With PBEsol on HSE06 geometries, we obtain for Mn on Ga's site next to Sn on Ga's site in wurtzite GaN (P63mc) (charge 0, spin 5/2, about C1 symmetry) a N↑ − N↓ summed over all Ga atoms of 0.16 electrons, a N↑ − N↓ summed over all Mn atoms of 4.33 electrons, a N↑ − N↓ summed over all N atoms of 0.49 electrons and a N↑ − N↓ summed over all Sn atoms of 0.02 electrons.